Calculated properties

ordered Ba0.5Sr0.5Al2 (No. 216), point defect Ca_Sr, 1 out of 4
functional: PBEsol
energy of substitution: 0.0 eV

φ-AgIn2, point defect Ni_In, 1 out of 16
functional: MACE-MPA-0 (machine-learned potential)
energy of substitution: 0.5 eV

La5Zn2Sn (No. 140), point defect In_Zn, 1 out of 8
functional: TM
remark: doubtful: it includes the strain energy of another functional's geometry
energy of substitution: -0.6 eV

Mg2TaPd9 (No. 123), point defect In_Mg, 1 out of 8
functional: PBEsol
energy of substitution: -0.1 eV

Sc3S4 (P-1), O substituting for S (5-fold site), 1 in 16
functional: PBEsol
energy of substitution: -1.3 eV

TaSi3C4 (No. 38), point defect Nb_Ta, 1 out of 4
functional: r2SCAN
energy of substitution: 0.1 eV

CaCu2O3 (No. 59), point defect Mg_Cu, 1 out of 16
functional: r²SCAN+SOC
remark: doubtful: it includes the strain energy of another functional's geometry
energy of substitution: -3.6 eV

palmierite-type Ba3Nb2O8, point defect Ir_Nb, 1 out of 4
functional: PBEsol
energy of substitution: 9.1 eV

In4GaAl3N8 (No. 6), point defect Cd_In (site 2 of 4), 1 out of 8
functional: PBEsol
energy of substitution: 2.1 eV

TiRh4Zn2Ge (P4/mmm), Al substituting for Ge, 1 in 4
functional: MACE-MPA-0 (machine-learned potential)
energy of substitution: -1.3 eV

hexagonal Ga2S3, point defect Bi_S (site 3 of 3), 1 out of 18
functional: HSE06
energy of substitution: 2.3 eV

CuCr2Se4 (No. 141), point defect Bi_Cu, 1 out of 4
functional: PBEsol
energy of substitution: 1.2 eV